Task: estimate the r2SCAN meta-GGA result for Ba2ZrTiO6 (space group Fm-3m) (+1.5% uniaxial strain along [111], other dimensions held).
Answer: static dielectric constant 284.6